Computed values

amorphous 3:1:2 indium-gallium-zinc oxide, O atom (bonded to 1 In and 3 Zn; 3.48 Å from the defect) at an O vacancy (charge 0; the missing O was bonded to 3 In; nearest metals In at 1.3 Å, In at 1.9 Å, In at 2.6 Å, In at 3.6 Å and Zn at 3.8 Å) / r²SCAN (remark: such values missed their lab check; a learned potential made the glass) / C_Q(¹⁷O): 1.48 MHz / asymmetry parameter η of the electric field gradient tensor: 0.51
amorphous 3:1:1 indium-gallium-zinc oxide, O atom (bonded to 3 In; 2.73 Å from the defect) at an O vacancy holding one H (charge -1; as H on metal; the missing O was bonded to 2 In and 2 Zn; nearest metals Ga at 1.6 Å, In at 1.6 Å, Zn at 2.1 Å, Ga at 3.2 Å and Zn at 3.4 Å) / HSE06 on r2SCAN geometries (remark: such values missed their lab check; a learned potential made the glass; it may ionize in a larger cell; metals trap two of the electrons, and in HSE06 such forms are almost never as stable as charge +1) / C_Q(¹⁷O): 6.32 MHz